DFT results

Na4NbO4 [P2/c] by r²SCAN => shear modulus μ 17 GPa, elastic modulus (E) 47 GPa
ZrSn2Se4 [R-3m] by r2SCAN+rVV10 => shear modulus μ 17 GPa, elastic modulus (E) 42 GPa
YSeS [P21/c] by r²SCAN => shear modulus μ 42 GPa, elastic modulus (E) 106 GPa
famatinite In0.25Ga0.75As by r²SCAN => shear modulus μ 42 GPa, elastic modulus (E) 104 GPa
Zn4Sn2SeS3Cl8 [P2/c] by r2SCAN+rVV10 => shear modulus μ 12 GPa, elastic modulus (E) 31 GPa
cubic gallium antimonide by r²SCAN => shear modulus μ 35 GPa, elastic modulus (E) 86 GPa [experiment: shear modulus = 34 GPa (polycrystal, 298 K), Young's modulus = 85 GPa (polycrystal, 298 K)]
SbAsTe3 [C2/m] by r2SCAN+rVV10 => shear modulus μ 17 GPa, elastic modulus (E) 42 GPa
ferric titanate (Fe2TiO5) [P-1] by r2SCAN+U => shear modulus μ 81 GPa, elastic modulus (E) 213 GPa